Calculated properties

nonpolar orthorhombic Pbcn HfO2 co-doped with 3.12% La on the cation sublattice and 1.56% H on the anion sublattice, cell and ions relaxed to zero stress, single Hf31LaO63H SQS cell
functional: r2SCAN+rVV10
effective coordination of H atoms: 2.7
mean bond length around H: 2.080 Å